Computed values

crystal & case & theory & remark & result \\
\hline
the gas-phase reaction TeMeI → TeMe + I & - & a collision-limit estimate on ωB97M-V//PBE0-D3(BJ) & not checked against measurements; spin-orbit coupling is treated only roughly & common logarithm of an upper bound on the high-pressure-limit rate constant in s⁻¹ at 200 °C -1.1; common logarithm of an upper bound on the high-pressure-limit rate constant in s⁻¹ at 300 °C 1.8; common logarithm of an upper bound on the high-pressure-limit rate constant in s⁻¹ at 400 °C 3.8 \\
amorphous SiOCN with 11% H (modelled as Si40O40N18C10H14) & reaction Si-N + HF → Si-F + H-N of one molecule with one Si-N bond, at one 1.72 Å bond picked as typical, with the attacked Si bonded to 2 O and 2 N, and the leaving N to 3 Si at angles of 118° and 118° to the bond & PBE0-D3(BJ) on r²SCAN+rVV10 geometries & barely checked against measurements; the glass is a bond-switching model; other bonds change too; probably about 0.2 eV too low, to judge by coupled cluster on molecules; the highest of 2 saddles; the attacked bond doesn't fully break & TS energy (relative to the isolated molecule and bare glass) 1.50 eV; reaction barrier measured from the molecule's most stable state beside the bond 1.65 eV \\
MgO & point defect Zr$_{Mg}$ & r²SCAN with HSE06 band edges & less sure for a partly filled d or f shell; the host's gap may be too narrow & E(2+/+) - E$_{VBM}$ 4.95 eV; E$_{CBM}$ - E(2+/+) 1.59 eV; E(+/0) - E$_{VBM}$ 5.89 eV; E$_{CBM}$ - E(+/0) 0.65 eV \\
an isolated pair of neutral In and Ta atoms & lowest electronic state found, spin-unrestricted & scalar-relativistic MP2 & unlike r2SCAN's & N$_α$ − N$_β$ at R = 1.8 Å 0.00; N$_α$ − N$_β$ at R = 2 Å 0.00; N$_α$ − N$_β$ at R = 2.2 Å 0.00 \\